| Crystal | Symmetry | Functional | ΔHf [eV/atom] |
|---|---|---|---|
| NiAuBi3 | P21/m | HSE06 | 0.0 |
| TiTaAgC | R3m | TM | -0.4 |